scalar-relativistic LDA run on Xe–Ir pair (neutral atoms, isolated), lowest-energy electronic solution found, classical scattering integral over the repulsive part of the pair potential, energy as ECM (remark: not checked against measurements) finished: MTCS at 100 eV = 5.70 Å², MTCS at 300 eV = 3.81 Å², MTCS at 1000 eV = 2.22 Å², MTCS at 3000 eV = 1.25 Å²
scalar-relativistic CCSD(T) run on P–Sb pair (neutral atoms, isolated), lowest-energy electronic solution found, classical scattering integral over the repulsive part of the pair potential, energy as ECM (remark: not checked against measurements) finished: MTCS at 100 eV = 4.17 Å², MTCS at 300 eV = 2.48 Å², MTCS at 1000 eV = 1.29 Å²